Simulation summary

compound; space group; functional; volume [Å³/atom]
Ba2InMoO6; No. 139; r2SCAN+U; 14
SrAu6Si2; No. 123; DFT-r2SCAN; 19
LaPt3Al6; P21/m; DFT-r2SCAN; 18
Rb2Mo3O9(SeO3); No. 173; DFT-r2SCAN; 15